* Tl2NiMn2O6 (R-3), (0001) surface: r2SCAN+U valence band maximum below the vacuum level 4.7 eV
* CrVS3 (P21/m): r2SCAN meta-GGA largest local moment 2.69 μB, saturation magnetization 0.00 T, magnetic energy difference ΔE = E_other − E_FM (lowest-energy other order) -17 meV per magnetic atom
* Ta2HfB6 (#191), (10-11) slab: r2SCAN meta-GGA specific surface energy 2.6 J/m^2
* AlNi2Er2 (#71): r2SCAN meta-GGA (remark: 4f levels left out) calculated energy band gap 0.0 eV